DFT results

compound	space group	system	theory	remark	isotropic ¹⁷O hyperfine coupling a [MHz]	axial ¹⁷O hyperfine coupling b (A∥ = a + 2b) [MHz]	quadrupole coupling eQVzz/h of ¹⁷O [MHz]	net spin on the atom (in its Voronoi cell) [electrons]
baddeleyite (zirconium dioxide)	-	Zr-site Hf next to O-site N (Hf<sub>Zr</sub>–N<sub>O</sub>), charge +2, spin 1/2, on the O site with 3 Zr at a mean 2.09 Å, about C1 symmetry, nucleus: O with 3 Zr at 2.07 to 2.17 Å, 2.63 Å from the atom with the most spin	DD-PBE0 on HSE06 geometries	-	-4.53	-4.88	0.59	0.030
θ-Al2O3	C2/m	Ga on Al's site next to a vacancy of O, charge +1, spin 1/2, on the Al site with 4 O at a mean 1.77 Å and the O site with 3 Al at a mean 1.83 Å, about Cs symmetry, nucleus: O with 2 Al at 1.75 to 1.87 Å and 1 Ga at 1.83 Å, 1.83 Å from the atom with the most spin, mean of 2 alike	DD-PBE0 on HSE06 geometries	this charge is never the stable one	-37.0	-11.0	5.10	0.063